Computed values

[GGA-PBEsol] Ga6PAs5 [P3m1] (remark: doubtful: two programs disagree under PBEsol): ε(0) = 14